Computed values

HSE06 predicts that a pair made of Sc on the Si site and B on the C site in 4H-silicon carbide (minimum-energy configuration at every charge state) (remark: not checked against measurements) has an Ω_rel at q = 0 of 11.5 Å³, a rate of change of formation energy with (001) in-plane biaxial tensile strain at charge 0 of -291 meV/%, a strain derivative of the defect formation energy for uniaxial stress along [100] (tensile strain positive), charge state 0, minimum over defect orientations of -177 meV/% and a rate of change of the formation energy with uniaxial-stress tensile strain along [100], q = 0, highest value over orientations of -84 meV/%.

DD-r2SCAN predicts that a pair made of the O self-interstitial and Y on the Al site in corundum (alumina) (minimum-energy configuration at every charge state) (remark: not checked against measurements) has a relaxation volume (charge state +1, electron reservoir at the VBM) of 21.6 Å³ and a relaxation volume at charge +1, Fermi level at the bottom of the conduction band of 29.6 Å³.

r2SCAN gives a pair made of the Ga self-interstitial and P on the N site in gallium nitride (minimum-energy configuration at every charge state) (remark: not checked against measurements) a relaxation volume (charge state +1, electron reservoir at the VBM) of 33.0 Å³, a relaxation volume at charge +1, Fermi level at the bottom of the conduction band of 38.7 Å³, a rate of change of the formation energy with equibiaxial tensile strain in (001), charge +1, Fermi level at the top of the valence band of -425 meV/%, a rate of change of the formation energy with uniaxial-stress tensile strain along [100], q = +1, Fermi energy at the valence band edge, lowest value over orientations of -198 meV/% and a strain coefficient of the formation energy (tension positive) for uniaxial loading along [100] with free lateral relaxation, most positive over orientations, charge +1, Fermi level at E_V of -90 meV/%.

r2SCAN predicts that a pair made of H in an interstitial position and Mg on the Si site in β-silicon nitride (minimum-energy configuration at every charge state) (remark: not checked against measurements) has a relaxation volume (charge state -1, electron reservoir at the VBM) of 10.9 Å³, a relaxation volume at charge -1, Fermi level at the bottom of the conduction band of 8.6 Å³, a rate of change of the formation energy with equibiaxial tensile strain in (001), charge -1, Fermi level at the top of the valence band of -230 meV/%, a rate of change of the formation energy with uniaxial-stress tensile strain along [100], q = -1, Fermi energy at the valence band edge, lowest value over orientations of -99 meV/% and a strain coefficient of the formation energy (tension positive) for uniaxial loading along [100] with free lateral relaxation, most positive over orientations, charge -1, Fermi level at E_V of -19 meV/%.

r2SCAN predicts that a pair made of H in an interstitial position and Se on the As site in gallium arsenide (minimum-energy configuration at every charge state) (remark: the pair may not be bound) has a relaxation volume (charge state +2, electron reservoir at the VBM) of 18.7 Å³, a relaxation volume at charge +2, Fermi level at the bottom of the conduction band of 54.2 Å³, a minimum dE_f/dε over defect orientations for biaxial tensile strain in the (001) plane, q = +2, E_F at the VBM of -98 meV/%, a largest (most positive) strain derivative of the formation energy among defect orientations, (001) biaxial tension, charge state +2, Fermi level at the valence band maximum of -96 meV/%, a rate of change of the formation energy with uniaxial-stress tensile strain along [110], q = +2, Fermi energy at the valence band edge, lowest value over orientations of -62 meV/% and a strain coefficient of the formation energy (tension positive) for uniaxial loading along [110] with free lateral relaxation, most positive over orientations, charge +2, Fermi level at E_V of -34 meV/%.

r2SCAN predicts that a pair made of a Te-site vacancy and P on the Te site in cadmium telluride (minimum-energy configuration at every charge state) (remark: not checked against measurements) has a relaxation volume (charge state +1, electron reservoir at the VBM) of 8.9 Å³, a relaxation volume at charge +1, Fermi level at the bottom of the conduction band of 21.7 Å³, a minimum dE_f/dε over defect orientations for biaxial tensile strain in the (001) plane, q = +1, E_F at the VBM of -20 meV/%, a largest (most positive) strain derivative of the formation energy among defect orientations, (001) biaxial tension, charge state +1, Fermi level at the valence band maximum of -12 meV/%, a rate of change of the formation energy with uniaxial-stress tensile strain along [110], q = +1, Fermi energy at the valence band edge, lowest value over orientations of -13 meV/% and a strain coefficient of the formation energy (tension positive) for uniaxial loading along [110] with free lateral relaxation, most positive over orientations, charge +1, Fermi level at E_V of -6 meV/%.

HSE06 predicts that a pair made of Ti on the Al site and S on the N site in aluminum nitride (minimum-energy configuration at every charge state) (remark: the pair may not be bound; not checked against measurements) has a relaxation volume (charge state +2, electron reservoir at the VBM) of 14.5 Å³, a relaxation volume at charge +2, Fermi level at the bottom of the conduction band of 28.5 Å³, a rate of change of the formation energy with equibiaxial tensile strain in (001), charge +2, Fermi level at the top of the valence band of -179 meV/% and a slope of defect formation energy vs. tensile strain, uniaxial stress along [100], charge +2, Fermi level at the valence band edge of -64 meV/%.

DD-r2SCAN gives Sc on B's site in cubic BAs (space group F-43m) (in its lowest form at each charge) (remark: not checked against measurements) a relaxation volume (charge state +1, electron reservoir at the VBM) of 20.5 Å³, a relaxation volume at charge +1, Fermi level at the bottom of the conduction band of 19.4 Å³, a rate of change of the formation energy with equibiaxial tensile strain in (001), charge +1, Fermi level at the top of the valence band of -285 meV/%, a rate of change of the formation energy with uniaxial-stress tensile strain along [110], q = +1, Fermi energy at the valence band edge, lowest value over orientations of -194 meV/% and a strain coefficient of the formation energy (tension positive) for uniaxial loading along [110] with free lateral relaxation, most positive over orientations, charge +1, Fermi level at E_V of -86 meV/%.

r2SCAN predicts that a pair made of a Si-site vacancy and Ge on the Si site in α-quartz silica (space group P3₂21, No. 154) (minimum-energy configuration at every charge state) (remark: depends on the cell's size; not checked against measurements) has a relaxation volume (charge state -1, electron reservoir at the VBM) of -32.5 Å³ and a relaxation volume at charge -1, Fermi level at the bottom of the conduction band of -47.4 Å³.

r2SCAN predicts that a pair made of Si on the La site and Al on the La site in hexagonal lanthanum oxide (space group P-3m1, No. 164) (minimum-energy configuration at every charge state) (remark: depends on the cell's size; not checked against measurements) has a relaxation volume (charge state -1, electron reservoir at the VBM) of 1.4 Å³, a relaxation volume at charge -1, Fermi level at the bottom of the conduction band of 1.1 Å³, a rate of change of the formation energy with equibiaxial tensile strain in (001), charge -1, Fermi level at the top of the valence band of 126 meV/%, a rate of change of the formation energy with uniaxial-stress tensile strain along [100], q = -1, Fermi energy at the valence band edge, lowest value over orientations of 9 meV/% and a strain coefficient of the formation energy (tension positive) for uniaxial loading along [100] with free lateral relaxation, most positive over orientations, charge -1, Fermi level at E_V of 53 meV/%.

r2SCAN gives B in an interstitial position in tantalum disilicide (space group P6₂22, No. 180) (lowest-energy site, B coordinated by 4 Si and 4 Ta) (remark: rough, from a coarse k-mesh) a relaxation volume of 5.8 Å³.

DD-r2SCAN predicts that Nb on Zr's site next to interstitial O in monoclinic ZrO2 (space group P21/c) (in its lowest form at each charge) (remark: not checked against measurements) has a relaxation volume (charge state -2, electron reservoir at the VBM) of 1.3 Å³ and a relaxation volume at charge -2, Fermi level at the bottom of the conduction band of 0.7 Å³.